Calculated properties

r2SCAN+rVV10 gives a polar o-phase (Pca21) Hf0.5Zr0.5O2 (111) layer between two grounded Rh (111) contacts (10 cation planes, ordered alloy film, fcc Rh strained in-plane to the film, monodomain with abrupt interfaces, P from cubic fluorite, interface where P ends (points into the electrode)) (remark: not checked against measurements) a distance between the film's outermost cation plane and the first electrode plane of 2.74 angstrom, a buckling of the first electrode layer of 0.19 angstrom, an areal Bader charge density of the nearer half of the electrode of -1.13 e/nm², an average Bader charge per O atom in the film's outermost O layer of -1.25 e and a z(outermost O) − z(outermost cations) in the film (z pointing outward) of 0.78 angstrom.
r2SCAN+rVV10 gives the TiN/o-Hf0.5Zr0.5O2/TiN stack in short circuit ((001)-oriented Pca2_1 film, N-terminated (111) electrodes) (8 cation planes thick, ordered alloy, rock-salt TiN strained to fit the film, abrupt single-domain model, polarization counted from cubic fluorite, with 1/2 H added for each outermost cation at its top interface, polarized away from the top interface, at the interface that the polarization points toward) (remark: not checked against measurements; an electrode reconstructed; the film reconstructed here) a distance between the film's outermost cation plane and the first electrode plane of 2.09 angstrom, a buckling of the first electrode layer of 0.14 angstrom, an areal Bader charge density of the nearer half of the electrode of -3.74 e/nm², an average Bader charge per O atom in the film's outermost O layer of -1.26 e and a z(outermost O) − z(outermost cations) in the film (z pointing outward) of 0.46 angstrom.